Formula & System & Functional & Remark & Result \\
\hline
hydroxylated bixbyite In$_{2}$O$_{3}$(111) surface with 3.4 bridging OH groups per nm² & surface In atom (bonded to 5 O; 1.3 Å below the surface's top heavy atom; one of 3 alike) & r²SCAN ΔSCF on r²SCAN+rVV10 geometries & its calibration, in a metal, may not carry over & In 3d5/2 BE (vs. E$_{vac}$, one-point calibration to experiment) 448.44 eV \\
bare Cu(111) & In atom (in CH3In; bonded to C, and to 3 Cu of the surface) of reacted InMe3 (split into CH3In (on Cu) and 2 × CH3 (on Cu)), coverage 1.14 per nm² & r²SCAN ΔSCF on r²SCAN+rVV10 geometries & its lab check passed, but had no case like this; its calibration, in a metal, may not carry over; other products may be lower & In 3d5/2 binding energy (referenced to the Fermi level, calibrated to one measured line) 444.07 eV \\